DFT results

Within GGA-PBEsol, Sr2ZnSbBi [Cmc21] is found to have a modulus of rigidity (Hill average) of 18.99 GPa, a Hill-averaged Young's modulus of 47.88 GPa, a ν_VRH of 0.261, a polycrystalline P-wave velocity of 3.130 km s⁻¹, a transverse wave speed c_T in a polycrystalline solid of 1.781 km s⁻¹ and a θ_D from the mean sound velocity of 186.2 K.
Within HSE, NiCu2W [#123] (remark: without LO-TO splitting) is found to have a highest optical phonon frequency at Γ of 234 1/cm.
Within r²SCAN, Rb3SeO4H [#215] (at the lattice parameters of Cs3SeO4H) is found to have a calculated band gap of 2.9 eV.
Within r²SCAN, Fe6BGe2 [#189] is found to have a volume of 11 Å³/atom.
Within HSE12s+SOC, ordered W0.75Mo0.25C [#38] is found to have a density of states N(E) averaged over approximately E_F ± 0.2 eV of 0.118 states/eV per atom.
Within HSE, InGa2As3 [Imm2] is found to have a calculated band gap of 0.9 eV.
Ga2SrH2 [#164] was studied in GGA-PBEsol (remark: without LO-TO splitting), where its highest optical phonon frequency at Γ equals 1385 1/cm.
Within r²SCAN, AlNb3C2 [#194] is found to have an electrical resistivity at 300 K of 59 μΩ cm.
Within GFN1-xTB (tight binding), Ag4NaCl5 [#139] is found to have a conduction-band effective mass of 0.98 mₑ.
Si2CSn [#42] ((001)-plane biaxial strain: +3.6%, cell clamped out of plane) was studied in HSE, where its calculated band gap equals 0.3 eV.
Within r²SCAN, ordered Ge0.25Si0.75 [#187] is found to have a modulus of rigidity (Hill average) of 66.19 GPa, a Hill-averaged Young's modulus of 159.9 GPa, an elastic constant C11 of 191.0 GPa, an elastic constant C12 of 48.78 GPa and an elastic constant C13 of 31.30 GPa.
Within evGW@r²SCAN, beta-BeO ((110)-plane biaxial strain: +2%, cell clamped out of plane) is found to have a calculated band gap of 10.6 eV. Experimentally, unstrained BeO (P63mc) has a band gap of 10.6 eV.